At the DFT (PBEsol) level, the fcc Rh(111) / Pd3Si-terminated Fe2P-type Pd2Si(0001) junction (written bottom/top, 16:3 surface unit cells matched, mismatch strain up to 2.1%, each crystal twisted by 21° from the previous one (close-packed rows)) (remark: the same calculation in r2SCAN missed its lab check; an idealized interface; a lower structure may exist) shows a Wad of the Rh/Pd2Si interface with Rh below of 3.43 J m⁻². At the B2GP-PLYP-D3(BJ)//ωB97X-D3(BJ) level, gaseous Sn(vinyl)4 (name: tetravinyltin) (remark: not checked against measurements) shows an adiabatic ionisation potential (AIP) of 8.54 eV. At the r2SCAN+rVV10 level, the reaction O-H* + MoO2Br2 → O-MoOBr2(OH)* on amorphous Al2O3 with 7.2 OH per 100 Å² of surface (1.11 nm² of surface per supercell) (remark: not checked against measurements; one patch of a glass that a learned potential made; the slab has a lower form) shows a reaction energy from the separated reactants to the adsorbed products of -1.03 eV. At the PBE0-D3(BJ)/SMD//B3LYP-D4 level, the aqueous cleavage of the P-O bond of [PH(O)2-OPH(O)2]²⁻ by water (extra explicit H2O: 3, medium: pure water, mechanism: associative) (remark: this method missed its lab check; continuum solvation is poor at so high a charge) shows a ΔG of the reactant complex vs. separated reactants (25 °C) of -7.2 kJ mol⁻¹, a relative Gibbs free energy of TS1 (P-O bond forming and 2 H transfers, 25 °C, separated reactants set to zero) of 121.9 kJ mol⁻¹, a Gibbs energy of the addition intermediate at 25 °C measured from the isolated reactants of 98.8 kJ mol⁻¹ and a relative Gibbs energy of the post-reaction complex (25 °C, separated reactants as zero) of -31.5 kJ mol⁻¹.